Simulation summary

Calculations on GaAl4BAs6 in Cm with GFN1-xTB (tight binding) yield a VRH shear modulus G of 31.27 GPa, a polycrystalline Young's modulus (Hill) of 82.09 GPa, a ν_VRH of 0.313, an empirical-model Hv of 4.721 GPa, a longitudinal sound velocity v_l (polycrystalline) of 5.153 km s⁻¹ and a speed of sound (shear waves, polycrystal) of 2.690 km s⁻¹.
Calculations on Mo3NbN4 in I4/mmm with rVV10 yield a DOS near E_F (about ±0.2 eV) of 0.721 states/eV per atom.
With r2SCAN, we obtain for SrMnRhP2 in I-4m2 an atomic volume of 17.7 Å³ per atom.
With r2SCAN, we obtain for ScHf5 in P-62m (remark: without LO-TO splitting) a top zone-centre optical mode of 214 1/cm.
With Hartree-Fock, we obtain for In3Ga2B2P7 in R3m an atomic volume of 21.0 Å³ per atom.
Calculations on Ga2S2Se in Cc (-3% biaxial (001) strain at constant perpendicular cell length) with HSE06 yield an average nearest-neighbor distance ⟨d_NN⟩ of 2.264 Å, a shortest center-to-vertex distance in the Ga coordination polyhedron of 2.198 Å and a longest Ga bond length in the first coordination shell of 2.431 Å.
With MVS, we obtain for CoNiCu in P3m1 a DOS near E_F (about ±0.2 eV) of 1.018 states/eV per atom, a mean magnitude of the group velocity on the Fermi surface of 3.250 10⁵ m/s, a DOS spin polarization near E_F of -73.70 % and a max. atomic spin moment m_s of 1.936 μB.
With r2SCAN+rVV10, we obtain for HfSn2SSe5 in P3m1 (remark: without LO-TO splitting) a top zone-centre optical mode of 322 1/cm.
Calculations on Ti5Ag3 in P-4m2 with HSE06 yield a calculated energy band gap of 0.00 eV.
Calculations on Ta2TiIr in Fm-3m with HSE12s yield a DOS near E_F (about ±0.2 eV) of 0.592 states/eV per atom, a mean magnitude of the group velocity on the Fermi surface of 4.365 10⁵ m/s, a VRH shear modulus G of 65.12 GPa, a polycrystalline Young's modulus (Hill) of 179.4 GPa, an elastic stiffness c11 of 346.3 GPa and an elastic stiffness c12 of 192.1 GPa.
With HSE06, we obtain for Ta4Nb5 in P-3m1 a DOS near E_F (about ±0.2 eV) of 1.156 states/eV per atom.
In the lab, TiSe2 (hexagonal, P-3m1) shows a density of 5.26 g/cm³. With r2SCAN+rVV10, we obtain for TiSe2 in P63mc a length of lattice vector a of 3.539 Å, a c of 12.41 Å, a theoretical density of 5.079 g/cc and an average nearest-neighbor distance ⟨d_NN⟩ of 2.549 Å.
Calculations on ordered Mg0.5Hg0.5PbTe2 in P2/m with PBEsol yield a theoretical density of 7.980 g/cc, an average nearest-neighbor distance ⟨d_NN⟩ of 3.045 Å, a length of lattice vector a of 7.616 Å, a lattice parameter b of 4.374 Å, a c of 7.645 Å and an angle β between the conventional lattice vectors a and c of 110.1 °.
Calculations on Ta4Mo in I4/m with PET-OMAD-S (machine-learned potential) (remark: without LO-TO splitting) yield a top zone-centre optical mode of 212 1/cm.
With PET-MAD-S 1.6 (machine-learned potential), we obtain for Ga2S2Te in Cc (+1.5% uniaxial strain parallel to [100]) (remark: without LO-TO splitting) a top zone-centre optical mode of 381 1/cm.
With PBEsol, we obtain for Mg3Hf5ZrN3 in Cm a longitudinal sound velocity v_l (polycrystalline) of 4.425 km s⁻¹, a speed of sound (shear waves, polycrystal) of 2.322 km s⁻¹ and an elastic Debye temperature θ_D of 300.7 K.